formula  system  theory  remark  donor level (+/0) below Ec [eV]  acceptor level (0/-) below Ec [eV]  transition level (+/-) above Ev [eV]  donor level (+/0) above Ev [eV]  acceptor level (0/-) above Ev [eV]
amorphous InGaZnO4 (quenching rate = 3 K/ps) with one O atom replaced by N  where the host O had one 1.84 Å bond to Ga and two bonds to In of 2.06 and 2.12 Å  HSE06 (relaxed in HSE06)  a learned potential made the glass; not checked against measurements, and a related check on crystals missed; one site in one model  1.15  0.91  1.67  1.55  1.79